| Crystal | Theory | Unrelaxed separation energy per unit area [J/m2] | Interfacial spacing [Å] | Contact work function [eV] | E_vac(with sheet) − E_vac(without sheet) [eV] |
|---|---|---|---|---|---|
| monolayer ZrS₂ supported on PdTe₂ | r2SCAN+rVV10 | 0.271 | 3.31 | 4.79 | 0.555 |